* SrSn₆ intermetallic (R3̄m), NSP calculation: r2SCAN+rVV10 energy of formation -0.23 eV per atom
* manganese hafnium telluride MnHf₃Te₄ (P3̄m1), NSP calculation: r2SCAN+rVV10 energy of formation -0.36 eV per atom
* Cs3LiAg2Bi2 (C2/m): r²SCAN energy of formation -0.43 eV per atom
* Mn₂O₅P (C2/c): r²SCAN energy of formation -2.25 eV per atom
* Ni₂Ge₃O₁₂C₂ (C2/m): r2SCAN+U energy of formation -1.52 eV per atom
* MgCu₂Ag intermetallic (P3): r²SCAN energy of formation -0.09 eV per atom
* TiMoSi2 (Cm): r²SCAN energy of formation -0.58 eV per atom
* rhodium vanadate (RhVO₄) (I4₁md): r²SCAN energy of formation -1.83 eV per atom